Crystal	Symmetry	Theory	Result
La$_{2}$FeTiPN$_{3}$	P4/nmm, no. 129	DFT (r2SCAN)	frequency of the lowest Γ-point optical mode 62 cm-1; maximum zone-center phonon frequency without the nonanalytic correction 717 cm-1
Ca2Mg7Tc(CN2)10	P-3m1	DFT (r2SCAN)	frequency of the lowest Γ-point optical mode 9 cm-1; maximum zone-center phonon frequency without the nonanalytic correction 2282 cm-1
TiCrGe	Pnma, no. 62	DFT (r2SCAN)	frequency of the lowest Γ-point optical mode 105 cm-1; maximum zone-center phonon frequency without the nonanalytic correction 326 cm-1
MgCN$_{2}$ (magnesium carbodiimide)	I-42d, no. 122	r²SCAN+rVV10	frequency of the lowest Γ-point optical mode 79 cm-1; highest zone-centre phonon wavenumber with the longitudinal-optical (LO) correction 2255 cm-1
Co$_{2}$Ni	P-3m1, no. 164	r²SCAN+rVV10	frequency of the lowest Γ-point optical mode 126 cm-1; maximum zone-center phonon frequency without the nonanalytic correction 272 cm-1
NiCoSe4	P21/c	DFT (r2SCAN)	frequency of the lowest Γ-point optical mode 109 cm-1; maximum zone-center phonon frequency without the nonanalytic correction 252 cm-1